Calculated properties

According to DFT-r2SCAN, CaGa2(SeO3)4 (space group P-1) has a conduction-band effective mass 3° off the bc-plane normal of 1.2 m_e, an electron m* at 5° relative to [011] of 3.5 m_e and an effective electron mass at 29° to the b* axis of 22 m_e.
At the r2SCAN+U+rVV10 level, AuTiF6 (gold titanium fluoride) (space group C2/m, no. 12) (remark: elastically unstable) shows a C46 of -27.6 GPa.
According to DFT-r2SCAN, CrNi2Rh5 (space group I4/mmm) has an electronic density of states at the Fermi level N(E_F) of 1.01 per eV per atom.
At the DFT-HSE06 level, FeScTeO6 (space group P4_2nm, no. 102) shows a theoretical VBM–CBM gap of 3.27 eV.